Relaxed structures from a DFT study of an adatom of O on free-standing monolayer MoS2 (2H) under 2% biaxial compression

They can include metastable forms and reference structures, such as a clean host or a free molecule. Learned potentials proposed many of the starting structures, and made any amorphous part.

A slab (Mo36OS72, charge +1, net moment 1 μB), relaxed in HSE06:
109
Lattice="18.5239 0 0 -9.262 16.0422 0 0 0 19" pbc="T T F"
S 0.006 1.803 7.246
S 15.433 1.806 7.247
S 6.157 12.467 7.25
S 9.281 12.462 7.247
S -7.699 15.146 7.247
S 4.613 15.141 7.25
S 3.089 1.783 7.268
S 6.176 1.784 7.273
S 9.262 1.781 7.273
S 12.344 1.782 7.267
S -1.545 4.463 7.269
S 1.546 4.464 7.27
S 4.633 4.456 7.273
S 7.716 4.454 7.273
S 10.804 4.459 7.272
S 13.892 4.461 7.27
S -3.087 7.135 7.274
S 0.002 7.132 7.275
S 3.085 7.129 7.274
S 6.173 7.13 7.273
S 9.264 7.127 7.272
S 12.349 7.129 7.274
S -4.626 9.801 7.274
S -1.545 9.802 7.277
S 1.541 9.804 7.276
S 4.628 9.798 7.271
S 7.716 9.799 7.267
S 10.81 9.8 7.27
S -6.168 12.472 7.269
S -3.085 12.478 7.275
S -0.001 12.475 7.276
S 3.078 12.472 7.269
S -4.622 15.149 7.27
S -1.545 15.148 7.274
S 7.716 15.149 7.261
S 1.537 15.151 7.271
Mo 0.023 0.014 8.807
Mo 6.176 0.002 8.843
Mo 9.259 -0.001 8.843
Mo 15.413 0.019 8.809
Mo -1.542 2.671 8.827
Mo 1.54 2.678 8.833
Mo 4.63 2.673 8.84
Mo 7.72 2.673 8.843
Mo 10.806 2.676 8.84
Mo 13.893 2.674 8.833
Mo 0 5.348 8.841
Mo 3.09 5.347 8.843
Mo 6.175 5.349 8.843
Mo 9.259 5.346 8.843
Mo 12.35 5.346 8.842
Mo -3.088 5.352 8.841
Mo -1.542 8.02 8.846
Mo 1.544 8.023 8.846
Mo 4.628 8.019 8.843
Mo 7.72 8.019 8.84
Mo 10.806 8.022 8.842
Mo 13.891 8.02 8.845
Mo -6.171 10.692 8.841
Mo -3.087 10.696 8.846
Mo -0.002 10.693 8.847
Mo 3.088 10.692 8.842
Mo 6.172 10.697 8.834
Mo 9.262 10.695 8.833
Mo 7.723 13.338 8.809
Mo -7.719 13.371 8.827
Mo -4.631 13.368 8.841
Mo -1.542 13.367 8.846
Mo 1.543 13.371 8.843
Mo 4.627 13.366 8.83
Mo -6.172 16.036 8.833
Mo 3.088 16.038 8.834
S 7.713 15.147 10.293
S 0 1.777 10.398
S 3.083 1.779 10.404
S 6.173 1.785 10.412
S 9.264 1.782 10.412
S 12.35 1.78 10.405
S 15.438 1.782 10.399
S -1.545 4.449 10.405
S 1.543 4.455 10.41
S 4.632 4.454 10.412
S 7.716 4.455 10.413
S 10.805 4.457 10.412
S 13.895 4.453 10.408
S -3.088 7.13 10.415
S 0.002 7.127 10.415
S 3.087 7.128 10.414
S 6.175 7.132 10.412
S 9.263 7.129 10.412
S 12.347 7.128 10.413
S -4.631 9.803 10.415
S -1.546 9.802 10.416
S 1.545 9.805 10.415
S 4.635 9.804 10.41
S 7.717 9.805 10.405
S 10.803 9.807 10.408
S -6.181 12.479 10.405
S -3.089 12.48 10.415
S 0.003 12.477 10.415
S 3.089 12.478 10.409
S 6.177 12.482 10.399
S 9.263 12.479 10.399
S -7.724 15.154 10.398
S -4.632 15.151 10.41
S -1.546 15.151 10.415
S 1.546 15.154 10.41
S 4.637 15.151 10.399
O 7.711 15.145 11.754
